gaseous MoCl3(NCMe), name: (acetonitrile)trichloromolybdenum by ωB97M-V//ωB97X-D3(BJ) (remark: not checked against measurements; the ion may have a lower form) => EA_ad (rearranged anion structure) 2.50 eV
bare Ir(111) substrate, ordered monolayer of the alcohol C4H10O (R-OH → RO* + ½ H2, R = butyl), 3.93 molecules/nm², 1 per cell by rev-vdW-DF2 => tail gauche bond count 0 per cell, mean molecule–substrate bond count 1 per molecule, adsorbate–surface O–Ir bond length 2.00 angstrom
zinc blende SiC, O_C–P_Si pair, 3C polytype, charge +1, C3v symmetry, atom: the defect's O, with 3 Si as neighbours by PBEsol at r2SCAN's lattice => ω_E (stiffest axis, all other atoms clamped) 502 cm⁻¹
α-Al2O3 (R-3c), C on O's site next to Ga on Al's site, charge +3, spin 1/2, about C1 symmetry, nucleus: O with 1 C at 1.42 Å and 3 Al at 1.95 to 2.08 Å, 1.42 Å from the atom with the most spin by HSE06 => ¹⁷O A-tensor eigenvalue of smallest magnitude 3.87 MHz, principal component of A(¹⁷O) with the second-largest magnitude 5.24 MHz, ¹⁷O HFC principal value A_ii (greatest in magnitude) -37.6 MHz, core-polarization contribution to the ¹⁷O isotropic hyperfine coupling constant 9.67 MHz
SiH2I2* → SiHI2* + H* on Si-terminated NbSi2(10-12) with 13.7 Si/nm² preadsorbed, periodic surface cell of 1.53 square nanometres by harmonic transition-state theory on RPBE//rev-vdW-DF2 (remark: the layer has a lower arrangement that the search missed) => log10 of the reverse rate constant in s⁻¹ at 300 °C, per site at unit coverages 0.6, log₁₀ of the surface reaction probability per collision from the gas phase at 300 °C -12.3
Co(Me-amd)2 adsorbed on Co/Si-terminated CoSi(100) precovered with 20.5 Co per nm², 1.56 nm² cell, Me-amd: N,N'-dimethylacetamidinate by rev-vdW-DF2 => Bader charge on the adsorbate (net) -0.49 e, adsorption-induced work function change -1.53 eV, top harmonic vibrational frequency of the adsorbed species 3080 cm⁻¹
Al(CH3)2Cl* → Al(CH3)2* + Cl* on Al/Ni-terminated NiAl(110) with 7.5 Cl/nm² preadsorbed, periodic surface cell of 0.94 square nanometres by r2SCAN+rVV10//rev-vdW-DF2 (remark: the same calculation in rev-vdW-DF2 missed its lab check on clean surfaces' barriers; the layer rearranges into a higher form than its reference, and a lower one may exist; an adsorbed state may be short-lived; no saddle was found on the path) => ΔE_max of the proposed path vs. adsorbed reactant 0.91 eV
tetragonal HfO2 (P42/nmc, #137), Rh_Hf defect by r2SCAN => net atomic charge of Rh from Bader analysis, defect charge state -3 0.51 e
amorphous In-Ga oxide (In:Ga = 3:1), Ga atom (bonded to 4 O; 2.73 Å from the defect) at interstitial H (charge -1; as a hydroxyl; nearest metals Ga at 2.7 Å, Ga at 2.7 Å, In at 2.8 Å, In at 2.8 Å and Ga at 3.2 Å) by r2SCAN (remark: not checked against measurements; a learned potential made the glass; metals trap two of the electrons, and in HSE06 such forms are almost never as stable as charge +1; includes a lasting rearrangement of the glass; without the cell's charged background, about 0.2 eV higher per unit of positive charge; with the core hole its sign may differ) => initial-state Ga 1s core-level shift (CLS) from the mean Ga binding energy in the defect-free film 0.08 eV, Ga 1s binding energy shift without final-state effects, relative to the same atom in the absence of the defect 0.21 eV
Si4O5N2/Si(001) stack, Si atom (bonded to 1 H at 1.47 Å, 2 O at 1.64 to 1.68 Å and 1 N at 1.76 Å; bonded to the added H; 1.7 Å into the amorphous Si4O5N2 from the interface) at an O vacancy with added H (charge 0; spin moment 1 μB; 0.3 Å into the amorphous Si4O5N2 from the interface) in a stack by PBEsol ΔSCF on HSE06 geometries (remark: atoms' shifts narrowly missed their lab check; one small model of the interface; the mean of any spin-split line; the frozen core made Si's shifts 12% too large in test molecules) => change in the same atom's Si 2p binding energy on introducing the defect -0.62 eV
gas-phase abstraction Pt(MeCp)(CH3)3 + F → Pt(MeCp)(CH2)(CH3)2 + HF by ωB97X-D3(BJ) => Hirshfeld charge of Pt in the first product 0.49 e, F-H bond length in the second product (bond formed by the reaction) 0.93 angstrom, MBO of the newly formed F–H bond in product 2 0.97, Hirshfeld (stockholder) charge on the second product's F atom -0.22 e
hexagonal Ti2AlN (P63/mmc, #194), bound B–vacancy pair, with the vacancy on the N site, by r2SCAN+rVV10 on rescaled r2SCAN geometries (remark: not checked against measurements) => common logarithm of the vacancy content per matrix atom that puts half of the B in B–vacancy complexes at 100 °C -37.7, common logarithm of the vacancy content per matrix atom that puts half of the B in B–vacancy complexes at 400 °C -20.9, common logarithm of the vacancy content per matrix atom that puts half of the B in B–vacancy complexes at 800 °C -13.1
amorphous indium-zinc oxide (1:1 In:Zn), In atom (neighbours O at 2.09, 2.13, 2.13, 2.17 and 2.24 Å; nearest metal Zn at 2.89 Å), defect-free quenched configuration #7 by r2SCAN ΔSCF (remark: not checked against measurements; a learned potential made the glass) => In 3d chemical shift in binding energy, referenced to the average of all In sites in the defect-free film -0.26 eV
H3PO4 attack on a Si(OSiH3)F2-OSiH3 cluster representing SiO2 with Si–O bond rupture in aqueous medium, 4 additional explicit H₂O, etchant at 1 mol L⁻¹, associative reaction path by PBE0-D3(BJ)/SMD//B3LYP-D4 (remark: this method missed its lab check; in ωB97M-V/SMD it lies below a neighboring minimum, so is no barrier from that side) => TS2 free energy referenced to the free reactants (H-transfer step, T = 25 °C) 41.9 kJ/mol
HfZrO4 (Pc), N on O's site next to Si on Hf's site, polar orthorhombic phase, Hf and Zr in alternate (001) planes, charge +2, at a 4-fold site of O, C1 symmetry, local vibrational mode: the highest of 4, mainly a stretch of O-N by r2SCAN (remark: its lab check passed, but had no case like this) => harmonic vibrational frequency 1063 cm⁻¹, harmonic LVM frequency (defect nitrogen as ¹⁵N instead of ¹⁴N) 1046 cm⁻¹, ¹⁸O-labelled mode wavenumber in the harmonic approximation (label replacing one ¹⁶O at 1.37 Å from the N of the defect) 1032 cm⁻¹
tetragonal TaP (I41md, #109), free-standing (001) nanofilm (thickness 0.57 nm), 4-atomic-layer asymmetric slab, ordered F adsorption on the Ta-terminated top side at 9 × 10¹⁴ atoms/cm², 300 K, conduction along the high-conductance in-plane <100> axis by PBEsol on rescaled r2SCAN geometries (remark: not checked against measurements) => ballistic conductance per unit width G/W 5.62 G₀/nm, specific ballistic conductance G_b/A 0.769 ×10¹⁵ S/m², conductance per unit cross section relative to bulk in the ballistic limit 15.1, electrical conductivity normalized to the bulk value for the same constant relaxation time 12.3
the aqueous equilibrium [Au(H2O)4]³⁺ + C10H12N2O8⁴⁻ ⇌ [Au(C10H13N2O8)(OH)]⁻ + 3 H2O, ligand, in any protonation state: ethylenediaminetetraacetate by ωB97M-V/SMD//B3LYP-D4 with no outer waters (remark: this method missed its lab check; the method's mean absolute error on like measurements is 9.3 log units) => log10 of the stability constant at 25 °C 82.0, standard-state reaction Gibbs free energy (25 °C) -468.0 kJ/mol
reaction Hdmap* → dmap* + H* on Al/Cu-terminated η2-CuAl(001) (axes b < c < a), Hdmap: 1-dimethylamino-2-propanol, dmap: 1-dimethylamino-2-propoxide by rev-vdW-DF2 (remark: this method missed its lab check) => transition-state energy relative to the adsorbed reactant 0.29 eV, transition-state energy referenced to the vapor-phase reactant -1.21 eV
cubic OsSi (Pm-3m, #221), free-standing [111] NW (diameter 0.94 nm), 28-atom Os14Si14 repeat unit, axial transport at 300 K by RPBE on rescaled r2SCAN geometries (remark: not checked against measurements) => conductance in the ballistic limit 6.89 G₀, specific ballistic conductance G_b/A 0.749 ×10¹⁵ S/m², conductance per unit cross section relative to bulk in the ballistic limit 1.51, electrical conductivity normalized to the bulk value for the same constant relaxation time 0.441
gaseous V(NHMe)4⁺, singlet, cation of: tetrakis(methylamido)vanadium by ωB97X-D3(BJ) => ZPVE 5.957 eV
Si(111), with one H on each top Si atom, band of the Hf-N stretch of N bonded to two C and Hf (mixed with the rock of CH3 bonded to C; 2 modes per cell) at the reacting site after the step Si-H* + Hf(NEtMe)4 → Si-Hf(NEtMe)3* + HNEtMe, 1.2 nm² cell by rev-vdW-DF2 (remark: not checked against measurements; the product may have lower forms) => per-cell infrared absorption intensity for light polarized normal to the surface 0.0 km/mol
bare La2O3(0001) in its hexagonal polymorph, ordered monolayer of the sulfonic acid C8H18O3S (R-SO3H → RSO3* + H*, R = octyl, H* on a surface anion), 3.74 molecules/nm², 2 per cell by rev-vdW-DF2 (remark: not checked against measurements; includes a rearrangement of the surface) => energy change per molecule on reaction of the gas with the uncoated surface (negative if energy is released) -3.14 eV, ΔE_rxn per unit area (vs uncoated surface + gas, negative if exothermic) -11.7 eV/nm²
orthorhombic MoN (Pnma, #62), vacancy-mediated migration of yttrium, on the Mo site, paired with a V_Mo, axes b < c < a by optB86b-vdW on r2SCAN geometries (remark: not checked against measurements; the perfect host can distort, which makes this less sure; a structure wasn't relaxed in its final electronic state) => binding energy of the solute–vacancy pair (positive values mean binding) 0.74 eV
tetragonal Ta (P42/mnm, #136), sulfur hopping between interstitial positions, slowest axis, ∥ (001) plane by r2SCAN + harmonic transition-state theory (remark: not checked against measurements) => log10 diffusivity (m²/s, T = 100 °C) -21.5, log10 diffusivity (m²/s, T = 400 °C) -14.5, log10 diffusivity (m²/s, T = 800 °C) -11.3, diffusion E_a (local Arrhenius slope, 400 °C) 1.16 eV, common logarithm of the diffusion frequency factor D₀ in m²/s at 400 °C -5.8